DFT results

Y$_{2}$SiCl$_{2}$ (space group R$\bar{3}$m), temperature: 600, bands: hse06, carriers: electrons, doping: 20 / phonons at Γ and the response to a field (r²SCAN+rVV10) / static dielectric constant used in AMSET: 26.3 / effective POP energy: 33 meV
ZnBe$_{4}$S$_{5}$ (space group Imm2), temperature: 900, bands: hse06, carriers: holes, doping: 19 / phonons at Γ and the response to a field (r²SCAN) / static dielectric constant used in AMSET: 7.5 / effective POP energy: 66 meV
BaAgTeBr (space group P4/nmm), temperature: 300, bands: hse06, carriers: electrons, doping: 19 / phonons at Γ and the response to a field (r²SCAN+rVV10) / static dielectric constant used in AMSET: 14.1 / effective POP energy: 17 meV
Li$_{6}$MgO$_{4}$ (space group R$\bar{3}$m), temperature: 300, bands: hse06, carriers: holes, doping: 19 / phonons at Γ and the response to a field (r²SCAN) / static dielectric constant used in AMSET: 8.0 / effective POP energy: 83 meV
Li$_{2}$Ca$_{2}$Se$_{3}$ (space group R$\bar{3}$m), temperature: 300, bands: hse06, carriers: holes, doping: 19 / phonons at Γ and the response to a field (r²SCAN+rVV10) / static dielectric constant used in AMSET: 9.5 / effective POP energy: 36 meV
ZrSe$_{2}$S (space group P2$_{1}$/m), temperature: 300, bands: hse06, carriers: electrons, doping: 19 / phonons at Γ and the response to a field (r²SCAN+rVV10) / static dielectric constant used in AMSET: 13.1 / effective POP energy: 29 meV
Na$_{2}$AgSb (space group Cmcm) / phonons at Γ and the response to a field (r²SCAN+rVV10) / static dielectric constant used in AMSET: 15.8 / effective POP energy: 19 meV
SrH$_{2}$ (space group Fm$\bar{3}$m), temperature: 300, carriers: holes, doping: 19 / phonons at Γ and the response to a field (r²SCAN+rVV10) / static dielectric constant used in AMSET: 8.5 / effective POP energy: 126 meV
InAlI$_{4}$ (space group I4$_{1}$/a), temperature: 300, bands: hse06, carriers: holes, doping: 19 / phonons at Γ and the response to a field (r²SCAN+rVV10) / static dielectric constant used in AMSET: 14.5 / effective POP energy: 9 meV
Cs$_{2}$LiBiBr$_{6}$ (space group P$\bar{3}$m1), temperature: 300, bands: hse06, carriers: holes, doping: 19 / phonons at Γ and the response to a field (r²SCAN+rVV10) / static dielectric constant used in AMSET: 9.4 / effective POP energy: 15 meV
Be4WO7 (space group F-43m) / phonons at Γ and the response to a field (r²SCAN) / static dielectric constant used in AMSET: 14.2 / effective POP energy: 87 meV
MgIBr (space group R3m) / phonons at Γ and the response to a field (r²SCAN+rVV10) / static dielectric constant used in AMSET: 6.7 / effective POP energy: 34 meV